Compound, Symmetry, Case, Method, Remark, Calculated gap between filled and empty levels [eV]
ZB indium(III) arsenide, -, "Al-for-In substitution, 1 out of 16", PBEsol, -, 0.000
In2Al3Sb5, R3m, "Si substituting for In (site 1 of 2), 25% Si", AM05, -, 0.000
CdZn4O5, Cm, "neutral Zn vacancy (site 2 of 4), 30-atom cell", PBEsol, "doubtful: the moment doesn't fit the electron count, so bands are partly filled on this k-mesh", 0.000
C15 PbAu₂, -, "Ag-for-Au substitution, 1 out of 16", PBEsol, -, 0.000
ordered W₀.₂₅Mo₀.₇₅Se₁.₅Te₀.₅, P3m1, "neutral Te vacancy defect (site 2 of 2), 36 atoms/cell", HSE06@PBE, -, 0.643
B₃N₂P, Cm, "O-for-N substitution (site 1 of 4), 1 out of 12", LDA, -, 0.273
ordered SnS₁.₄Se₀.₆, P3m1, "As-for-S substitution (site 6 of 7), 14.3% As substitution", PBE+D3(BJ), -, 0.000
ordered MoSe₀.₅Te₁.₅, P3m1, "Fe-for-Mo substitution (next to 6 Te), -2.25% biaxial strain in the (0001) plane, 1/8 doping", rev-vdW-DF2, -, 0.000